Mo2P3As(010) surface (Cm), film thickness 9.4 Å by DFT (LDA) → workfunction 4.65 eV